Relaxed structures from a DFT study of Na on Ga's site at the threading edge (a-type) dislocation in GaN (P63mc)

They can include metastable forms and reference structures, such as a clean host or a free molecule. Learned potentials proposed many of the starting structures, and made any amorphous part.

The defect in the dipole's cell (Ga339N340Na), relaxed in r2SCAN:
680
Lattice="27.1054 0 -0.0001 1.511 27.6512 -0.0001 0 0 10.3674" pbc="T T T"
Ga 19.522 1.544 0.009
Ga 16.19 1.602 0.005
Ga 22.863 1.596 0.013
Ga 12.819 1.76 0.005
Ga 26.253 1.751 0.014
Ga 2.558 1.931 0.012
Ga 9.425 1.941 0.006
Ga 5.995 2.118 0.006
Ga 17.882 4.28 0.005
Ga 21.163 4.269 0.008
Ga 24.468 4.345 0.008
Ga 14.591 4.373 0.002
Ga 0.714 4.505 0.006
Ga 11.262 4.536 -0.001
Ga 4.123 4.731 0.012
Ga 7.866 4.748 0.008
Ga 19.522 6.998 0.006
Ga 22.721 7.023 0.008
Ga 16.332 7.06 0.003
Ga 25.913 7.137 0.008
Ga 13.165 7.198 0
Ga 1.948 7.347 0.008
Ga 10.042 7.394 0.002
Ga 17.972 9.787 0.005
Ga 21.075 9.755 0.009
Ga 24.168 9.838 0.014
Ga 14.908 9.929 0.002
Ga 27.196 10.037 0.015
Ga 11.895 10.122 0.004
Ga 3.013 10.371 0.008
Ga 8.969 10.41 0.002
Ga 19.518 12.517 0.004
Ga 22.583 12.547 0.012
Ga 25.59 12.755 0.02
Ga 13.5 12.887 -0.001
Ga 1.444 13.053 0.016
Ga 10.526 13.118 0.004
Ga 4.451 13.261 0.012
Ga 7.514 13.281 0.008
Ga 21.042 15.221 0.022
Ga 24.018 15.452 0.042
Ga 26.979 15.763 0.024
Ga 12.079 15.857 0.001
Ga 2.893 15.969 0.02
Ga 9.045 16.009 0.008
Ga 5.967 16.051 0.013
Ga 22.413 18.126 0.004
Ga 1.269 18.678 0.03
Ga 10.621 18.742 0.005
Ga 4.375 18.79 0.019
Ga 7.504 18.81 0.011
Ga 23.189 21.114 0.045
Ga 2.656 21.484 0.023
Ga 9.111 21.538 0.006
Ga 5.89 21.553 0.013
Ga 21.051 23.705 0.031
Ga 17.527 23.892 -0.001
Ga 24.554 23.913 0.049
Ga 27.95 24.096 0.021
Ga 4.197 24.239 0.015
Ga 10.802 24.225 0.003
Ga 7.503 24.281 0.009
Ga 19.349 26.485 0.007
Ga 22.726 26.49 0.016
Ga 15.94 26.653 0.004
Ga 26.147 26.665 0.022
Ga 2.446 26.839 0.017
Ga 12.549 26.835 0.004
Ga 5.835 26.99 0.011
Ga 9.173 26.989 0.006
Ga 25.334 18.463 0.065
Ga 26.503 21.331 0.051
N 19.565 17.992 1.812
N 18.637 21.152 1.84
N 17.974 9.793 1.949
N 14.903 9.938 1.949
N 11.877 10.138 1.949
N 3.036 10.373 1.937
N 8.943 10.413 1.931
N 5.989 10.646 1.911
N 19.52 12.529 1.937
N 22.573 12.563 1.946
N 16.497 12.68 1.937
N 13.508 12.908 1.944
N 10.533 13.131 1.943
N 4.437 13.29 1.943
N 7.526 13.31 1.939
N 21.027 15.248 1.935
N 18.035 15.384 1.909
N 15.083 15.677 1.935
N 12.086 15.875 1.943
N 9.056 16.027 1.947
N 22.408 18.171 1.886
N 16.704 18.435 1.924
N 13.682 18.619 1.937
N 10.619 18.753 1.948
N 23.37 21.191 1.919
N 15.465 21.313 1.92
N 12.299 21.449 1.947
N 19.52 1.521 1.974
N 16.192 1.576 1.971
N 22.859 1.567 1.978
N 12.818 1.736 1.97
N 26.257 1.727 1.978
N 2.564 1.908 1.979
N 9.42 1.921 1.973
N 5.996 2.085 1.983
N 17.881 4.265 1.967
N 21.165 4.253 1.969
N 24.475 4.327 1.972
N 14.585 4.359 1.967
N 0.735 4.492 1.975
N 11.242 4.526 1.97
N 4.171 4.705 1.983
N 7.818 4.722 1.98
N 19.523 6.993 1.96
N 22.734 7.018 1.963
N 16.321 7.058 1.959
N 25.957 7.136 1.966
N 13.119 7.201 1.96
N 2.095 7.357 1.964
N 9.893 7.406 1.959
N 5.213 7.793 1.961
N 6.781 7.803 1.961
N 21.077 9.761 1.952
N 24.172 9.846 1.957
N 27.211 10.049 1.957
N 25.579 12.774 1.958
N 1.434 13.065 1.954
N 24.009 15.478 1.967
N 26.968 15.785 1.964
N 2.883 15.986 1.957
N 5.968 16.064 1.952
N 25.342 18.503 1.989
N 1.271 18.688 1.97
N 4.377 18.796 1.962
N 7.506 18.816 1.955
N 26.556 21.336 1.99
N 2.671 21.478 1.973
N 5.894 21.547 1.965
N 9.105 21.535 1.958
N 21.015 23.632 2.004
N 17.511 23.865 1.965
N 24.584 23.921 2.004
N 14.124 24.063 1.958
N 27.964 24.08 1.981
N 4.2 24.22 1.975
N 10.8 24.21 1.964
N 7.504 24.266 1.969
N 19.349 26.45 1.979
N 22.714 26.454 1.987
N 15.939 26.625 1.968
N 26.153 26.644 1.983
N 2.449 26.813 1.979
N 12.549 26.812 1.967
N 5.832 26.966 1.977
N 9.177 26.966 1.973
Ga 19.498 19.673 2.537
Ga 17.851 0.662 2.6
Ga 21.193 0.664 2.604
Ga 14.472 0.817 2.597
Ga 24.593 0.826 2.608
Ga 0.893 0.998 2.607
Ga 11.081 1 2.598
Ga 4.309 1.168 2.602
Ga 7.678 1.17 2.598
Ga 16.217 3.426 2.598
Ga 19.52 3.369 2.601
Ga 22.832 3.414 2.603
Ga 12.88 3.578 2.598
Ga 26.19 3.563 2.605
Ga 2.486 3.748 2.608
Ga 9.497 3.764 2.603
Ga 5.995 3.964 2.606
Ga 17.908 6.108 2.599
Ga 21.136 6.094 2.601
Ga 14.683 6.203 2.597
Ga 24.376 6.167 2.603
Ga 0.532 6.328 2.603
Ga 11.447 6.368 2.596
Ga 3.82 6.528 2.603
Ga 8.174 6.548 2.6
Ga 19.52 8.831 2.6
Ga 16.398 8.898 2.599
Ga 22.652 8.855 2.604
Ga 13.32 9.044 2.599
Ga 25.76 8.972 2.608
Ga 1.701 9.183 2.609
Ga 10.29 9.239 2.602
Ga 4.611 9.55 2.601
Ga 7.378 9.566 2.598
Ga 17.974 11.623 2.595
Ga 21.06 11.588 2.599
Ga 24.135 11.679 2.607
Ga 14.938 11.779 2.594
Ga 27.15 11.894 2.608
Ga 11.943 11.989 2.595
Ga 3.005 12.195 2.606
Ga 8.972 12.235 2.599
Ga 5.987 12.402 2.602
Ga 19.505 14.341 2.59
Ga 22.58 14.379 2.607
Ga 16.484 14.506 2.583
Ga 25.574 14.615 2.612
Ga 13.519 14.756 2.589
Ga 1.43 14.899 2.611
Ga 10.526 14.962 2.596
Ga 4.443 15.094 2.608
Ga 7.504 15.114 2.602
Ga 21.08 17.061 2.554
Ga 18.026 17.174 2.574
Ga 23.932 17.343 2.587
Ga 15.121 17.523 2.581
Ga 26.909 17.623 2.628
Ga 12.109 17.712 2.591
Ga 2.85 17.81 2.612
Ga 9.047 17.85 2.598
Ga 5.946 17.885 2.605
Ga 16.903 20.276 2.589
Ga 24.971 20.339 2.575
Ga 13.829 20.453 2.579
Ga 28.202 20.513 2.61
Ga 4.3 20.623 2.605
Ga 7.496 20.645 2.599
Ga 10.677 20.584 2.59
Ga 19.177 22.916 2.59
Ga 22.948 22.897 2.61
Ga 15.748 23.132 2.581
Ga 26.325 23.153 2.615
Ga 2.563 23.307 2.607
Ga 12.421 23.28 2.588
Ga 5.862 23.38 2.602
Ga 9.137 23.369 2.596
Ga 21.035 25.532 2.607
Ga 17.601 25.707 2.592
Ga 24.484 25.74 2.613
Ga 14.199 25.897 2.592
Ga 27.891 25.91 2.609
Ga 4.169 26.059 2.604
Ga 7.504 26.109 2.599
Ga 10.831 26.051 2.595
Na 22.01 20.019 3.258
N 19.723 19.766 4.299
N 14.708 6.203 4.55
N 11.532 6.355 4.547
N 3.564 6.486 4.532
N 8.437 6.505 4.529
N 19.516 8.827 4.544
N 22.646 8.849 4.547
N 16.4 8.889 4.542
N 13.337 9.027 4.541
N 25.744 8.96 4.548
N 1.665 9.162 4.544
N 10.332 9.215 4.539
N 4.539 9.534 4.513
N 7.453 9.55 4.511
N 17.965 11.611 4.533
N 21.059 11.578 4.538
N 24.142 11.662 4.545
N 14.93 11.762 4.535
N 27.16 11.873 4.548
N 11.939 11.968 4.538
N 3.004 12.188 4.537
N 8.977 12.227 4.531
N 5.989 12.366 4.522
N 19.496 14.327 4.518
N 22.591 14.358 4.537
N 16.474 14.493 4.521
N 25.595 14.588 4.549
N 13.509 14.735 4.533
N 10.519 14.95 4.536
N 4.452 15.076 4.542
N 7.498 15.096 4.537
N 21.055 17.025 4.484
N 18.043 17.185 4.499
N 23.981 17.294 4.535
N 15.124 17.505 4.524
N 12.107 17.699 4.537
N 9.043 17.84 4.543
N 5.947 17.878 4.549
N 16.941 20.277 4.535
N 13.833 20.45 4.537
N 10.676 20.584 4.546
N 15.751 23.143 4.549
N 17.848 0.681 4.568
N 21.196 0.69 4.572
N 14.471 0.842 4.561
N 24.592 0.858 4.571
N 0.893 1.03 4.571
N 11.082 1.027 4.562
N 4.315 1.203 4.572
N 7.674 1.202 4.569
N 16.218 3.441 4.559
N 19.519 3.385 4.562
N 22.83 3.435 4.564
N 12.888 3.593 4.559
N 26.182 3.584 4.565
N 2.474 3.764 4.572
N 9.511 3.775 4.567
N 5.997 4.024 4.582
N 17.911 6.113 4.552
N 21.129 6.101 4.554
N 24.351 6.173 4.555
N 0.451 6.319 4.552
N 1.444 14.884 4.55
N 26.919 17.607 4.57
N 2.857 17.799 4.555
N 25.018 20.328 4.56
N 28.214 20.515 4.567
N 4.303 20.628 4.56
N 7.496 20.648 4.553
N 19.177 22.921 4.558
N 22.908 22.953 4.598
N 26.322 23.181 4.586
N 2.565 23.33 4.571
N 12.423 23.295 4.553
N 5.863 23.397 4.563
N 9.138 23.383 4.557
N 21.038 25.554 4.583
N 17.6 25.733 4.56
N 24.481 25.775 4.579
N 14.198 25.925 4.557
N 27.893 25.945 4.574
N 4.174 26.09 4.57
N 7.505 26.132 4.564
N 10.828 26.077 4.561
Ga 4.885 7.711 5.098
Ga 7.11 7.725 5.095
Ga 19.628 18.088 5.101
Ga 16.714 18.414 5.142
Ga 18.716 21.088 5.102
Ga 19.522 1.542 5.192
Ga 16.191 1.599 5.189
Ga 22.863 1.596 5.196
Ga 12.819 1.761 5.188
Ga 26.254 1.754 5.197
Ga 2.559 1.934 5.195
Ga 9.424 1.943 5.189
Ga 5.995 2.119 5.19
Ga 17.882 4.279 5.189
Ga 21.163 4.269 5.191
Ga 24.468 4.346 5.192
Ga 14.592 4.372 5.185
Ga 0.715 4.506 5.19
Ga 11.262 4.536 5.183
Ga 4.123 4.732 5.195
Ga 7.865 4.748 5.192
Ga 19.523 6.998 5.189
Ga 22.721 7.023 5.191
Ga 16.333 7.059 5.186
Ga 25.913 7.138 5.191
Ga 13.165 7.197 5.184
Ga 1.948 7.348 5.191
Ga 10.042 7.394 5.186
Ga 17.972 9.787 5.188
Ga 21.076 9.757 5.192
Ga 24.167 9.84 5.197
Ga 14.907 9.926 5.187
Ga 27.196 10.038 5.197
Ga 11.894 10.121 5.188
Ga 3.013 10.372 5.192
Ga 8.968 10.41 5.186
Ga 5.99 10.57 5.178
Ga 19.519 12.521 5.185
Ga 22.581 12.553 5.197
Ga 16.49 12.666 5.182
Ga 25.59 12.758 5.198
Ga 13.499 12.886 5.183
Ga 1.443 13.054 5.198
Ga 10.525 13.117 5.188
Ga 4.451 13.261 5.195
Ga 7.513 13.281 5.191
Ga 21.036 15.252 5.168
Ga 18.038 15.381 5.169
Ga 24.025 15.467 5.192
Ga 15.074 15.652 5.173
Ga 26.979 15.766 5.208
Ga 12.076 15.856 5.184
Ga 2.894 15.969 5.202
Ga 9.044 16.008 5.192
Ga 5.967 16.05 5.196
Ga 25.32 18.492 5.207
Ga 13.684 18.602 5.177
Ga 1.272 18.68 5.209
Ga 10.614 18.742 5.188
Ga 4.376 18.79 5.201
Ga 7.502 18.81 5.195
Ga 15.469 21.312 5.175
Ga 26.554 21.337 5.198
Ga 2.671 21.487 5.202
Ga 9.102 21.54 5.19
Ga 12.296 21.451 5.182
Ga 5.892 21.554 5.196
Ga 21.068 23.661 5.202
Ga 17.517 23.889 5.176
Ga 24.572 23.939 5.209
Ga 14.123 24.089 5.182
Ga 27.962 24.107 5.207
Ga 4.2 24.243 5.198
Ga 10.796 24.23 5.187
Ga 7.502 24.284 5.193
Ga 19.352 26.473 5.189
Ga 22.725 26.487 5.199
Ga 15.939 26.654 5.187
Ga 26.153 26.674 5.204
Ga 2.449 26.844 5.2
Ga 12.546 26.84 5.188
Ga 5.835 26.992 5.194
Ga 9.171 26.991 5.19
Ga 22.43 18.075 5.317
Ga 23.427 21.195 5.362
N 22.059 19.926 5.555
N 19.635 18.048 7.043
N 19.523 6.992 7.144
N 22.734 7.015 7.147
N 16.32 7.057 7.143
N 25.958 7.133 7.15
N 13.12 7.201 7.144
N 2.097 7.354 7.147
N 9.893 7.406 7.143
N 5.214 7.792 7.146
N 6.782 7.802 7.144
N 17.973 9.791 7.132
N 21.078 9.756 7.136
N 24.173 9.839 7.14
N 14.905 9.941 7.134
N 27.215 10.04 7.14
N 11.878 10.138 7.133
N 3.037 10.372 7.12
N 8.944 10.413 7.115
N 5.99 10.646 7.094
N 19.521 12.519 7.119
N 22.578 12.549 7.131
N 16.502 12.687 7.123
N 25.591 12.748 7.138
N 13.51 12.909 7.128
N 1.438 13.062 7.137
N 10.534 13.131 7.127
N 4.44 13.289 7.126
N 7.528 13.31 7.122
N 21.032 15.216 7.092
N 18.053 15.399 7.102
N 24.047 15.418 7.127
N 15.089 15.679 7.119
N 26.977 15.776 7.15
N 12.09 15.876 7.127
N 2.889 15.985 7.141
N 9.059 16.027 7.131
N 5.972 16.064 7.136
N 16.716 18.432 7.091
N 13.692 18.618 7.122
N 4.386 18.797 7.145
N 7.512 18.816 7.139
N 10.625 18.753 7.132
N 18.689 21.118 7.075
N 15.488 21.306 7.13
N 12.309 21.446 7.136
N 5.905 21.549 7.149
N 9.112 21.535 7.143
N 17.519 23.859 7.145
N 14.13 24.06 7.144
N 10.804 24.209 7.148
N 19.52 1.52 7.158
N 16.193 1.574 7.155
N 22.86 1.568 7.161
N 12.818 1.735 7.153
N 26.258 1.727 7.161
N 2.565 1.909 7.163
N 9.421 1.92 7.157
N 5.997 2.085 7.167
N 17.88 4.264 7.15
N 21.164 4.252 7.153
N 24.475 4.326 7.156
N 14.586 4.358 7.15
N 0.736 4.491 7.159
N 11.243 4.526 7.154
N 4.172 4.704 7.166
N 7.819 4.722 7.164
N 22.513 17.917 7.225
N 25.36 18.496 7.157
N 1.293 18.693 7.151
N 26.63 21.347 7.156
N 2.7 21.485 7.155
N 21.045 23.623 7.178
N 24.587 23.931 7.174
N 27.97 24.086 7.167
N 4.205 24.224 7.159
N 7.507 24.267 7.153
N 19.352 26.446 7.161
N 22.719 26.456 7.17
N 15.942 26.622 7.152
N 26.156 26.646 7.167
N 2.451 26.815 7.163
N 12.551 26.81 7.152
N 5.834 26.967 7.161
N 9.179 26.966 7.157
N 23.607 21.262 7.317
Ga 22.401 19.802 7.474
Ga 18.055 17.21 7.724
Ga 19.77 19.763 7.719
Ga 16.967 20.258 7.733
Ga 17.851 0.661 7.782
Ga 21.195 0.666 7.788
Ga 14.473 0.815 7.781
Ga 24.594 0.828 7.792
Ga 0.894 1 7.792
Ga 11.083 0.999 7.782
Ga 4.31 1.169 7.786
Ga 7.679 1.17 7.782
Ga 16.217 3.425 7.781
Ga 19.52 3.369 7.784
Ga 22.833 3.414 7.787
Ga 12.88 3.577 7.781
Ga 26.191 3.563 7.789
Ga 2.487 3.748 7.792
Ga 9.498 3.764 7.787
Ga 5.996 3.963 7.79
Ga 17.907 6.107 7.782
Ga 21.136 6.093 7.785
Ga 14.683 6.203 7.781
Ga 24.377 6.166 7.786
Ga 0.533 6.326 7.787
Ga 11.448 6.368 7.78
Ga 3.821 6.527 7.787
Ga 8.175 6.548 7.784
Ga 19.519 8.829 7.784
Ga 16.397 8.897 7.782
Ga 22.653 8.851 7.788
Ga 13.321 9.045 7.783
Ga 25.762 8.967 7.792
Ga 1.705 9.178 7.793
Ga 10.291 9.239 7.786
Ga 4.613 9.549 7.785
Ga 7.379 9.565 7.781
Ga 17.973 11.619 7.778
Ga 21.061 11.582 7.783
Ga 24.139 11.668 7.791
Ga 14.941 11.784 7.777
Ga 27.161 11.88 7.792
Ga 11.945 11.99 7.778
Ga 3.01 12.193 7.79
Ga 8.973 12.235 7.782
Ga 5.989 12.402 7.786
Ga 19.509 14.326 7.77
Ga 22.591 14.362 7.782
Ga 16.494 14.518 7.766
Ga 25.603 14.572 7.797
Ga 13.525 14.758 7.771
Ga 1.442 14.894 7.795
Ga 10.53 14.963 7.779
Ga 4.448 15.093 7.792
Ga 7.508 15.114 7.786
Ga 21.045 16.965 7.799
Ga 24.088 17.206 7.847
Ga 15.137 17.526 7.759
Ga 26.945 17.617 7.8
Ga 12.116 17.713 7.773
Ga 2.865 17.807 7.797
Ga 9.052 17.85 7.782
Ga 5.953 17.885 7.789
Ga 13.847 20.449 7.768
Ga 1.148 20.518 7.801
Ga 4.317 20.624 7.791
Ga 7.503 20.645 7.784
Ga 10.685 20.583 7.776
Ga 19.192 22.926 7.752
Ga 15.757 23.128 7.766
Ga 26.331 23.157 7.795
Ga 2.57 23.311 7.792
Ga 12.426 23.279 7.772
Ga 5.866 23.381 7.786
Ga 9.14 23.369 7.78
Ga 21.04 25.536 7.783
Ga 17.603 25.704 7.775
Ga 24.491 25.747 7.799
Ga 14.201 25.895 7.777
Ga 27.895 25.914 7.795
Ga 4.172 26.061 7.789
Ga 7.505 26.109 7.784
Ga 10.833 26.05 7.779
Ga 25.18 20.314 7.875
Ga 22.959 22.97 7.864
N 21.796 19.877 9.484
N 20.21 19.836 9.603
N 17.846 0.688 9.75
N 14.471 0.841 9.744
N 11.084 1.023 9.746
N 16.217 3.442 9.743
N 19.519 3.386 9.745
N 22.831 3.435 9.748
N 12.888 3.593 9.742
N 26.182 3.581 9.749
N 17.911 6.113 9.736
N 21.129 6.101 9.738
N 14.708 6.204 9.733
N 24.352 6.172 9.739
N 0.451 6.318 9.736
N 11.532 6.355 9.731
N 3.564 6.486 9.716
N 8.437 6.505 9.713
N 19.516 8.826 9.728
N 22.646 8.848 9.731
N 16.4 8.89 9.725
N 13.338 9.03 9.724
N 25.745 8.958 9.732
N 1.665 9.161 9.729
N 10.332 9.216 9.722
N 4.54 9.534 9.697
N 7.453 9.55 9.694
N 17.964 11.611 9.717
N 21.058 11.576 9.722
N 24.145 11.658 9.729
N 14.933 11.767 9.718
N 27.161 11.872 9.733
N 11.941 11.97 9.722
N 3.005 12.187 9.721
N 8.978 12.228 9.714
N 5.989 12.366 9.706
N 19.501 14.323 9.702
N 22.593 14.352 9.716
N 16.485 14.507 9.703
N 25.591 14.584 9.737
N 13.515 14.738 9.717
N 1.445 14.882 9.734
N 10.522 14.951 9.72
N 4.453 15.077 9.726
N 7.5 15.097 9.721
N 21.042 16.974 9.691
N 18.065 17.219 9.651
N 15.146 17.512 9.707
N 26.925 17.602 9.744
N 12.118 17.702 9.72
N 2.857 17.8 9.74
N 9.048 17.841 9.727
N 5.949 17.879 9.733
N 17.123 20.244 9.688
N 13.894 20.445 9.724
N 4.296 20.628 9.746
N 7.501 20.648 9.738
N 10.697 20.583 9.732
N 19.21 22.941 9.722
N 15.778 23.129 9.733
N 12.434 23.29 9.736
N 5.863 23.396 9.747
N 9.142 23.381 9.741
N 17.604 25.731 9.743
N 14.204 25.915 9.741
N 7.505 26.13 9.748
N 10.831 26.073 9.745
N 21.198 0.693 9.755
N 24.59 0.852 9.755
N 0.891 1.027 9.755
N 4.315 1.201 9.756
N 7.675 1.2 9.753
N 2.474 3.762 9.756
N 9.512 3.774 9.751
N 5.997 4.023 9.766
N 24.008 17.269 9.758
N 24.96 20.279 9.801
N 28.184 20.516 9.759
N 22.854 22.982 9.805
N 26.301 23.165 9.764
N 2.559 23.326 9.755
N 21.033 25.578 9.761
N 24.476 25.757 9.766
N 27.888 25.937 9.759
N 4.173 26.088 9.754
Ga 4.885 7.711 10.281
Ga 7.11 7.724 10.279
Ga 18.05 15.391 10.345
Ga 19.642 18.037 10.294
Ga 16.733 18.406 10.347
Ga 18.828 21.128 10.295
Ga 15.559 21.289 10.338
Ga 5.99 10.57 10.361
Ga 16.493 12.672 10.364
Ga 15.078 15.654 10.358
Ga 13.698 18.6 10.362
Ga 12.328 21.446 10.364
Ga 14.135 24.077 10.366
